{"formula": "hexagonal ordered Na0.5Li0.5O", "sg": "P-6m2", "xc": "r²SCAN+D3(BJ)-ATM", "remark": "doubtful: the cell and its end members may not have kept one structure", "energy relative to the composition-weighted average of LiO and NaO in their P-6m2 forms [meV/atom]": 185.2}
{"formula": "Na5LiO6", "sg": "R32", "xc": "AM05", "remark": "doubtful: it includes the strain energy of another functional's geometry", "energy relative to the composition-weighted average of LiO and NaO in their P-6m2 forms [meV/atom]": 64.78}